rev-vdW-DF2 gives Ga2BiBr in R3m a theoretical direct gap Eg,dir of 0.547 eV.